Computed values

Crystal & Case & Functional & Remark & Chemical shift of the nitrogen 1s binding energy relative to nitrogen bound to 2 C and Si in SiH$_3$(NiPr$_2$) vapour [eV] \\
\hline
hydroxylated α-cristobalite SiO$_2$(101) (single silanols, 4.9 OH/nm²) & N atom (in a molecule with no bond to the surface; bonded to 2 C and Si; accepting an H bond from O) of intact adsorbed SiH3(NiPr2), surface coverage 0.61 nm⁻² & HSE06 ΔSCF on r2SCAN+rVV10 geometries & not checked against measurements & 0.49 \\